We ran r2SCAN meta-GGA on Ba2SrRuO6 (I4/m) and found that its vibrational contribution to the free energy at 50 K is 50 meV/atom, its vibrational contribution to the free energy at 100 K is 46 meV/atom, its vibrational contribution to the free energy at 200 K is 31 meV/atom, its vibrational contribution to the free energy at 298 K is 7 meV/atom, its vibrational contribution to the free energy at 600 K is -106 meV/atom and its vibrational contribution to the free energy at 1000 K is -314 meV/atom. When Ba4TeSe3 (Pmmm) is calculated with r2SCAN+rVV10, the average on-site force constant of Ba is 65 N/m, the average on-site force constant of Te is 71 N/m and the average on-site force constant of Se is 53 N/m. When perovskite NaNiF3 (T/K = 300) is calculated with r2SCAN+U, the cubic anharmonicity of the forces at classical thermal amplitudes as a percentage of the harmonic term is 24, the percent 4-phonon contribution to τ⁻¹ of heat-carrying phonons is 19 and the percentage contribution of tunneling to thermal conductivity is 18. We ran r2SCAN meta-GGA on HgGa4P4Se (R3m, No. 160) and found that its stiffness coefficient c11 is 144 GPa, its stiffness coefficient c12 is 44.0 GPa, its stiffness coefficient c13 is 41.0 GPa, its stiffness coefficient c33 is 176 GPa, its stiffness coefficient c44 is 35.3 GPa and its stiffness coefficient c14 is -12.0 GPa. We ran r2SCAN meta-GGA on TbScO3 (Pnma) (at 300 K) and found that its frequency ω at which the normalized cumulative κL of 100 nm grains reaches 50% is 75 cm⁻¹ and its frequency ω at which the normalized cumulative κL of 100 nm grains reaches 90% is 337 cm⁻¹. We ran r2SCAN meta-GGA on LiMgAlH6 (P321, No. 150) and found that its single-axis rms displacement u_rms (Li, 0 K) is 0.092 Å, its single-axis rms displacement u_rms (Mg, 0 K) is 0.060 Å, its single-axis rms displacement u_rms (Al, 0 K) is 0.054 Å and its single-axis rms displacement u_rms (H, 0 K) is 0.136 Å. We ran r2SCAN+rVV10 on SrAu2F12 (P-4m2) and found that its dNN(Au–F) is 1.89 Å and its dNN(Sr–F) is 2.61 Å. We ran r2SCAN + SOC on holes in the valence band of Mg3PN (P4/mbm, No. 127) and found that its peak thermoelectric power factor per relaxation time at 300 K is 6.5 ×10¹⁰ W/(m K² s), its peak thermoelectric power factor per relaxation time at 600 K is 19 ×10¹⁰ W/(m K² s) and its peak thermoelectric power factor per relaxation time at 900 K is 45 ×10¹⁰ W/(m K² s).